Crystal & Space group & Functional & Result \\
\hline
monoclinic AuCuSe2Te2 & P2/c, #13 & r²SCAN & modulus of the gold nuclear quadrupole coupling e²Qq/h 287 MHz; highest zero-field quadrupole resonance frequency of the Au nuclei 145 MHz \\
rhombohedral Au6Sr2Zn3 & R-3c, #167 & r²SCAN & modulus of the gold nuclear quadrupole coupling e²Qq/h 255 MHz; highest zero-field quadrupole resonance frequency of the Au nuclei 138 MHz \\
VNi4Ir & C2/m & r²SCAN & modulus of the iridium nuclear quadrupole coupling e²Qq/h 169 MHz; highest zero-field quadrupole resonance frequency of the Ir nuclei 89.5 MHz \\
tetragonal HfIrMgPt & I-4m2, #119 & r²SCAN & modulus of the hafnium nuclear quadrupole coupling e²Qq/h 396 MHz; highest zero-field quadrupole resonance frequency of the Hf nuclei 84.9 MHz; Ir-site V_zz 4.08 ×10²¹ V/m²; quadrupole asymmetry parameter for iridium 0.00; modulus of the iridium nuclear quadrupole coupling e²Qq/h 80.5 MHz; highest zero-field quadrupole resonance frequency of the Ir nuclei 40.3 MHz \\
tetragonal At2Br4Cs2Nb & I4/mmm, #139 & r2SCAN+rVV10 & modulus of the bromine nuclear quadrupole coupling e²Qq/h 119 MHz; highest zero-field quadrupole resonance frequency of the Br nuclei 60.4 MHz \\
monoclinic AuZn11Zr & C2/m, #12 & r²SCAN & modulus of the gold nuclear quadrupole coupling e²Qq/h 112 MHz; highest zero-field quadrupole resonance frequency of the Au nuclei 61.5 MHz \\
tetragonal Ba2IrN & P4/mmm, #123 & r2SCAN+rVV10 & modulus of the iridium nuclear quadrupole coupling e²Qq/h 1123 MHz; highest zero-field quadrupole resonance frequency of the Ir nuclei 562 MHz \\
tetragonal IrMg2Ni3Si4 & P-4m2, #115 & r²SCAN & modulus of the iridium nuclear quadrupole coupling e²Qq/h 166 MHz; highest zero-field quadrupole resonance frequency of the Ir nuclei 83.2 MHz \\
monoclinic O8Os2Sr & C2/m, #12 & r2SCAN+rVV10 & modulus of the osmium nuclear quadrupole coupling e²Qq/h 214 MHz; highest zero-field quadrupole resonance frequency of the Os nuclei 107 MHz \\
tetragonal Ir4SnTiZn2 & P4/mmm, #123 & r²SCAN & modulus of the iridium nuclear quadrupole coupling e²Qq/h 223 MHz; highest zero-field quadrupole resonance frequency of the Ir nuclei 112 MHz \\
Sr3OsN3 & P63/m & r²SCAN & modulus of the osmium nuclear quadrupole coupling e²Qq/h 647 MHz; highest zero-field quadrupole resonance frequency of the Os nuclei 324 MHz; quadrupole asymmetry parameter for nitrogen 0.08 \\
monoclinic AuCuTe2 & C2/m, #12 & r2SCAN+rVV10 & modulus of the gold nuclear quadrupole coupling e²Qq/h 452 MHz; highest zero-field quadrupole resonance frequency of the Au nuclei 226 MHz \\
orthorhombic AuLaSnTe3 & Cmcm, #63 & r2SCAN+rVV10 & modulus of the gold nuclear quadrupole coupling e²Qq/h 56.3 MHz; highest zero-field quadrupole resonance frequency of the Au nuclei 30.1 MHz \\
Ca2IrCu3Ge4 & P-4m2 & r²SCAN & modulus of the iridium nuclear quadrupole coupling e²Qq/h 152 MHz; highest zero-field quadrupole resonance frequency of the Ir nuclei 75.9 MHz \\
tetragonal HfPd9V2 & P4/mmm, #123 & r²SCAN & modulus of the vanadium nuclear quadrupole coupling e²Qq/h 0.347 MHz; highest zero-field quadrupole resonance frequency of the V nuclei 0.074 MHz \\
monoclinic AuPdSn4 & P2_1/c, #14 & r²SCAN & modulus of the gold nuclear quadrupole coupling e²Qq/h 237 MHz; highest zero-field quadrupole resonance frequency of the Au nuclei 123 MHz \\
trigonal Au6Ba2Ga & P-3m1, #164 & r²SCAN & modulus of the gold nuclear quadrupole coupling e²Qq/h 158 MHz; highest zero-field quadrupole resonance frequency of the Au nuclei 89.1 MHz \\
tetragonal AuMg3Pd2 & P4/mmm, #123 & r²SCAN & modulus of the gold nuclear quadrupole coupling e²Qq/h 15.1 MHz; highest zero-field quadrupole resonance frequency of the Au nuclei 7.55 MHz \\
monoclinic CaIrY3 & P2_1/m, #11 & r²SCAN & modulus of the iridium nuclear quadrupole coupling e²Qq/h 462 MHz; highest zero-field quadrupole resonance frequency of the Ir nuclei 241 MHz \\
tetragonal AuNb2Sn & P4/mmm, #123 & r²SCAN & modulus of the gold nuclear quadrupole coupling e²Qq/h 353 MHz; highest zero-field quadrupole resonance frequency of the Au nuclei 176 MHz \\
orthorhombic HgMg2Pd3 & Cmmm, #65 & r²SCAN & modulus of the mercury nuclear quadrupole coupling e²Qq/h 62.9 MHz; highest zero-field quadrupole resonance frequency of the Hg nuclei 32.5 MHz \\
LiHgPdF6 & P42nm & r²SCAN & modulus of the mercury nuclear quadrupole coupling e²Qq/h 151 MHz; highest zero-field quadrupole resonance frequency of the Hg nuclei 84.7 MHz \\
monoclinic Cu2GaSc8 & C2/m, #12 & r²SCAN & modulus of the gallium nuclear quadrupole coupling e²Qq/h 8.71 MHz; highest zero-field quadrupole resonance frequency of the Ga nuclei 4.86 MHz \\
orthorhombic AuGa2SnSr & Imm2, #44 & r²SCAN & modulus of the gold nuclear quadrupole coupling e²Qq/h 157 MHz; highest zero-field quadrupole resonance frequency of the Au nuclei 84.0 MHz \\